ZrNiGa (10-10) (P-62m), 11.8-Å-thick slab by hybrid DFT (HSE06) => DOS within ~0.2 eV of E<sub>F</sub> 0.452 states/eV per atom
PtNi<sub>8</sub> (110) (I4/mmm), 10.6-Å-thick slab by hybrid DFT (HSE06) (remark: doubtful: the cells may be in different spin or electronic states, so their differences needn't come from the stated change) => DOS within ~0.2 eV of E<sub>F</sub> 0.270 states/eV per atom, near-E<sub>F</sub> spin polarization -15.50 %, maximum local spin moment 1.069 μB
Pt<sub>3</sub>Cu (P4/mmm) by r2SCAN+SOC => DOS within ~0.2 eV of E<sub>F</sub> 1.220 states/eV per atom, average Fermi velocity 3.273 10⁵ m/s
BaRu<sub>2</sub>Ge<sub>2</sub> (100) (Fddd), 11.0-Å-thick slab by DFT (r2SCAN) => DOS within ~0.2 eV of E<sub>F</sub> 0.570 states/eV per atom